Computed values

Formula; Space group; Method; Remark; Result
RaBPO₅; #154; HSE06; -; "theoretical direct band gap 7.12 eV; bandgap calculated with spin–orbit coupling (SOC) 7.12 eV; theoretical smallest direct gap including spin–orbit coupling (SOC) 7.12 eV"
PbGeP₂O₈; #12; r²SCAN; -; "theoretical direct band gap 5.05 eV; bandgap calculated with spin–orbit coupling (SOC) 4.39 eV"
Tb(HSeO₃)(SeO₃)·2H₂O; #19; HSE06; 4f levels left out; theoretical direct band gap 6.26 eV
Hg2TeO3; Pma2; HSE06; -; "theoretical direct band gap 3.12 eV; bandgap calculated with spin–orbit coupling (SOC) 2.94 eV; theoretical smallest direct gap including spin–orbit coupling (SOC) 3.06 eV"
C₁₂H₁₄N₈S₂; #15; r2SCAN+rVV10; -; theoretical direct band gap 3.90 eV
Sn₂SBrCl; #13; HSE06; -; "theoretical direct band gap 1.75 eV; bandgap calculated with spin–orbit coupling (SOC) 1.38 eV; theoretical smallest direct gap including spin–orbit coupling (SOC) 1.72 eV"
PaKSe₄; #67; r2SCAN+rVV10; -; "theoretical direct band gap 0.62 eV; bandgap calculated with spin–orbit coupling (SOC) 0.32 eV"
CaAgRb₂Cl₅; #36; HSE06; -; "theoretical direct band gap 4.62 eV; bandgap calculated with spin–orbit coupling (SOC) 4.57 eV"
CrNa₃F₆; #14; HSE06; -; theoretical direct band gap 5.99 eV
Tl₄RbF₅; #87; HSE06; -; "theoretical direct band gap 3.77 eV; bandgap calculated with spin–orbit coupling (SOC) 3.58 eV; theoretical smallest direct gap including spin–orbit coupling (SOC) 3.58 eV"
BaCuCo2F8; P-1; HSE06; -; theoretical direct band gap 3.47 eV
GdLi₃At₆; #5; HSE06; -; "theoretical direct band gap 3.39 eV; bandgap calculated with spin–orbit coupling (SOC) 2.33 eV"
PSeBr; #14; HSE06; -; "theoretical direct band gap 2.70 eV; bandgap calculated with spin–orbit coupling (SOC) 2.51 eV"
GaMn₂YSr₂O₇; #46; HSE06; -; theoretical direct band gap 2.28 eV
C₈H₁₂CuN₄O₆V₂; #14; HSE06; -; theoretical direct band gap 3.13 eV
Mn₃F₈·12H₂O; #2; HSE06; -; theoretical direct band gap 2.80 eV
Li2NiP2S6; P312; HSE06; -; theoretical direct band gap 2.81 eV
NaMn(CO3)(PO4); P21; r2SCAN+U; -; theoretical direct band gap 2.30 eV
Rb2CaMnF6; Fm-3m; r2SCAN+U; -; theoretical direct band gap 4.39 eV
C15H12O5; P-1; HSE06; -; "theoretical direct band gap 3.27 eV; bandgap calculated with spin–orbit coupling (SOC) 3.24 eV"
BaPdS2; Cmcm; HSE06; -; "theoretical direct band gap 1.19 eV; bandgap calculated with spin–orbit coupling (SOC) 1.19 eV"
K2NaYF6; Fm-3m; r²SCAN; -; theoretical direct band gap 7.34 eV
C₈H₇N₉O₈; #2; HSE06; -; "theoretical direct band gap 4.00 eV; bandgap calculated with spin–orbit coupling (SOC) 3.96 eV"
CeCaLi₂F₈; #82; HSE06; -; "theoretical direct band gap 4.81 eV; bandgap calculated with spin–orbit coupling (SOC) 4.65 eV; theoretical smallest direct gap including spin–orbit coupling (SOC) 4.65 eV"
Cs₂CeB₂O₆; #166; HSE06; -; "theoretical direct band gap 3.08 eV; bandgap calculated with spin–orbit coupling (SOC) 3.00 eV"
C₈H₄Br₂O₂; #15; HSE06; -; "theoretical direct band gap 4.69 eV; bandgap calculated with spin–orbit coupling (SOC) 4.59 eV"
Hg₂CdO₆Se; #2; r²SCAN; -; "theoretical direct band gap 1.63 eV; bandgap calculated with spin–orbit coupling (SOC) 1.57 eV"
C₈H₆O₄; #14; HSE06; -; "theoretical direct band gap 3.80 eV; bandgap calculated with spin–orbit coupling (SOC) 3.65 eV"
C₁₄H₁₄CdCl₂N₂O₄; #2; HSE06; -; "theoretical direct band gap 4.05 eV; bandgap calculated with spin–orbit coupling (SOC) 3.87 eV"
P₂O₅; #92; r²SCAN; -; theoretical direct band gap 5.06 eV
UPbRb₂Te₄; #10; HSE06; -; theoretical direct band gap 1.56 eV
C₂₆H₂₄Cl₆Ga₂P₂; #2; HSE06; -; "theoretical direct band gap 4.88 eV; bandgap calculated with spin–orbit coupling (SOC) 4.84 eV"